Computed values

| crystal | space group | system | method | remark | substitution energy [eV] |
|---|---|---|---|---|---|
| gurimite (barium orthovanadate) | - | Na_Ba (6-fold site), 1/6 substitution | hybrid DFT (HSE06) | doubtful: it includes the strain energy of another functional's geometry | 6.6 |
| YRh3P | I4mm | Pt substituting for Rh (12-fold site), 1 in 15 | TM | doubtful: it includes the strain energy of another functional's geometry | -0.3 |
| HfPtS2Se2 | P-3m1 | Br substituting for Se, 1 in 8 | MS0 | doubtful: it includes the strain energy of another functional's geometry | 1.1 |
| MgSc4Zr | P4/mmm | Lu_Sc (next to 8 Sc and 4 Zr), 1/16 substitution | DFT (r2SCAN) | - | 0.1 |